At the r2SCAN on r2SCAN+rVV10 geometries level, a surface Pd atom (bonded to 9 Pd, and to Ru of the adsorbate; 0.1 Å above the adsorbate-free surface's top heavy atom; one of 2 alike) beside intact adsorbed Ru(EtCp)2 on clean Pd(111) (adsorbate coverage of 0.95 per nm²) (remark: partly dissociated, with a bond stretched by over 18%) shows a net Bader charge of the palladium atom in the ground state of -0.10 e, a Bader charge of Pd with the core hole (hole charge included) of 0.10 e and a spread of the Pd 3d5/2 initial-state shifts across like atoms (highest minus lowest) of 0.33 eV.